DFT results

Task: estimate the r2SCAN+rVV10 result for a top Sn atom (originally bonded to 6 F) carrying 2 acac (the surface has 2 F fewer) on SnF4(001) surface (1.65 nm² cell).
Answer: Sn Bader charge 2.72 e, summed ligand Bader charge -1.07 e, displacement of the Sn atom toward the vacuum 1.23 Å, bond length from the Sn atom to its nearest bonded surface atom 2.22 Å and residual coordination number of the Sn atom to the surface 4